Calculated properties

Al2PdPtZr2 (No. 187) (on the lattice of Zr2PtPdGa2) was studied in DFT (PBEsol), where its bulk resistivity × MFP, c direction equals 4.998 10⁻¹⁶ Ω m².

Within DFT (PBEsol), Ga2La (No. 141) is found to have a bulk resistivity × MFP, c direction of 16.51 10⁻¹⁶ Ω m².

Within r2SCAN meta-GGA, ZrGa2In (P4/mmm) is found to have a bulk resistivity × MFP, c direction of 11.19 10⁻¹⁶ Ω m².

ordered Al0.5Ga0.5 (No. 166) was studied in r2SCAN meta-GGA (remark: doubtful), where its bulk resistivity × MFP, c direction equals 5.044 10⁻¹⁶ Ω m².

Within r2SCAN meta-GGA, MgNi2P2 (No. 139) is found to have a bulk resistivity × MFP, c direction of 8.483 10⁻¹⁶ Ω m².

Hf4RhIn (P4/mmm) was studied in r2SCAN meta-GGA, where its bulk resistivity × MFP, c direction equals 45.13 10⁻¹⁶ Ω m².

Within DFT (PBEsol), LaO2SbY (No. 107) is found to have a bulk resistivity × MFP, c direction of 5526 10⁻¹⁶ Ω m².

BaCuGe2Sn (No. 107) was studied in r2SCAN meta-GGA, where its bulk resistivity × MFP, c direction equals 65.59 10⁻¹⁶ Ω m².

Within DFT (PBEsol), CaInMg (No. 139) is found to have a bulk resistivity × MFP, c direction of 22.00 10⁻¹⁶ Ω m².

Within r2SCAN meta-GGA, B2NNi2Sr (No. 139) (remark: doubtful: two programs disagree under PBEsol) is found to have a bulk resistivity × MFP, c direction of 12.28 10⁻¹⁶ Ω m².

Within r2SCAN meta-GGA, CaCd5 (No. 191) is found to have a bulk resistivity × MFP, c direction of 13.77 10⁻¹⁶ Ω m².

Within DFT (PBEsol), In3NPSb (P3m1) is found to have a bulk resistivity × MFP, c direction of 127.3 10⁻¹⁶ Ω m², a VRH Poisson's ratio of 0.353, a polycrystalline longitudinal elastic wave velocity vl of 3.906 km/s, a S-wave velocity of the polycrystalline material of 1.860 km/s and a Debye temperature derived from elastic moduli of 214.7 K.